DFT results

HSE06 run on CaIn(BO3)2 (R-3) finished: computed band-gap energy = 0.00 eV
r2SCAN run on KAg3Mn(CN)6 (P312) finished: slope of E_g versus pressure = -179 meV/GPa, computed volumetric deformation potential of the energy gap = 2.65 eV, computed dE_g^dir/d ln V = 2.64 eV, d ln M/d ln V = -0.03, K = 14.7 GPa
r2SCAN+U+rVV10 run on LiMoBr6 (C2/m) finished: computed band-gap energy = 0.32 eV
r2SCAN+rVV10 run on praseodymium bromide (PrBr3) (P6_3/m) (remark: 4f levels left out) finished: slope of E_g versus pressure = 28.3 meV/GPa, computed volumetric deformation potential of the energy gap = -0.95 eV, computed dE_g^dir/d ln V = -0.95 eV, K = 33.7 GPa